Calculated properties

crystal	symmetry	functional	remark	result
Ga2O6BrCl	R3m, No. 160	DFT-HSE06	doubtful: two programs disagree under PBEsol	lattice constant c 18.63 Å
NiPdIn2 intermetallic	Pmm2, No. 25	DFT-r2SCAN	-	volume 16.3 Å³ per atom